First-principles data

We ran DFT (r2SCAN) on a neutral missing Ca atom (VCa) (5-fold site) in orthorhombic Ca5 F2 N4 Ta1 (Amm2) (36 atoms per supercell) and found that its average displacement of first-nearest-neighbor atoms away from the defect site is 0.089 Å and its maximum atomic displacement in the host lattice is 1.618 Å.
We ran DFT (r2SCAN) on a neutral missing Y atom (VY) (site 1 of 2) in monoclinic Na1 O2 Y1 (C2/c) (32 atoms per supercell) and found that its average displacement of first-nearest-neighbor atoms away from the defect site is 0.219 Å and its maximum atomic displacement in the host lattice is 0.281 Å.